DFT results

Within r2SCAN, monoclinic MnCuS4 [P2_1/c] is found to have a magnetic moment of 0.69 μB per atom. Within r2SCAN, orthorhombic Co2C [Pnnm] is found to have a magnetic moment of 0.00 μB per atom. Within r2SCAN, tetragonal CuScLa2 [P4mm] is found to have a magnetic moment of 0.00 μB per atom. monoclinic Ti5TlSe8 [C2/m] was studied in r2SCAN, where its magnetic moment equals 0.28 μB per atom. Within r2SCAN+U, triclinic VInK2F6 [P-1] is found to have a magnetic moment of 0.20 μB per atom. Within r2SCAN, hexagonal NiFe3Mo2 [P6_3/mmc] is found to have a magnetic moment of 0.00 μB per atom. monoclinic MnAs2O7 [P2_1] was studied in r2SCAN+U, where its magnetic moment equals 0.00 μB per atom. tetragonal RuMnBa2O6 [I4/mmm] was studied in r2SCAN+U, where its magnetic moment equals 0.00 μB per atom. Within r2SCAN, monoclinic Ni8Fe2As [C2/m] is found to have a magnetic moment of 0.98 μB per atom. Within r2SCAN, ScTi2SnC [P4/mmm] is found to have a magnetic moment of 0.15 μB per atom. cubic Bi2FeLa6 [Fm-3m] was studied in r2SCAN+rVV10, where its magnetic moment equals 0.00 μB per atom. trigonal RhMnBaO6 [P312] was studied in r2SCAN, where its magnetic moment equals 0.00 μB per atom. Within r2SCAN, orthorhombic MnPb2F11 [Ibam] is found to have a magnetic moment of 0.00 μB per atom. monoclinic CoMnSi2 [P2_1] was studied in r2SCAN, where its magnetic moment equals 0.51 μB per atom. Na5Np3O12 [P-62m] was studied in r2SCAN, where its magnetic moment equals 0.00 μB per atom. Within r2SCAN, tetragonal Zn3Ru [I4/mmm] is found to have a magnetic moment of 0.12 μB per atom. Within r2SCAN, tetragonal WMnCu6Se8 [P-4m2] is found to have a magnetic moment of 0.19 μB per atom. Within r2SCAN+rVV10, monoclinic Pu2TlRb3Se6 [C2/m] is found to have a magnetic moment of 0.67 μB per atom. monoclinic LaAu2S4O16 [C2/m] was studied in r2SCAN, where its magnetic moment equals 0.04 μB per atom. monoclinic V2NpRbO8 [C2/m] was studied in r2SCAN+U, where its magnetic moment equals 0.17 μB per atom. Within r2SCAN, orthorhombic Mn2Y5C7 [Cmmm] is found to have a magnetic moment of 0.00 μB per atom. BaZnMoF7 [P21/c] was studied in r2SCAN+U, where its magnetic moment equals 0.00 μB per atom. orthorhombic CoAg3F6 [Immm] was studied in r2SCAN+U, where its magnetic moment equals 0.00 μB per atom. Within r2SCAN, hexagonal Eu7Cl2F12 [P-6] is found to have a magnetic moment of 2.33 μB per atom. trigonal VInCsBr6 [P312] was studied in r2SCAN+U+rVV10, where its magnetic moment equals 0.00 μB per atom. Within r2SCAN+U, orthorhombic Cr5Sr9O18 [Cmc2_1] is found to have a magnetic moment of 0.00 μB per atom. trigonal Ni2HgBr6 [P-31m] was studied in r2SCAN+U+rVV10, where its magnetic moment equals 0.00 μB per atom. Within r2SCAN+rVV10, CsNb6I11 [P6322] is found to have a magnetic moment of 0.00 μB per atom. Within r2SCAN+U, monoclinic CoCaK2F6 [P2/m] is found to have a magnetic moment of 0.00 μB per atom. Within r2SCAN, tetragonal Ga2CuIr4Ni [P4/mmm] is found to have a magnetic moment of 0.27 μB per atom. rhombohedral PuCe3Tl4Se8 [R-3m] was studied in r2SCAN+rVV10, where its magnetic moment equals 0.50 μB per atom. Within r2SCAN, trigonal Al3Y6S14 [P3] is found to have a magnetic moment of 0.04 μB per atom.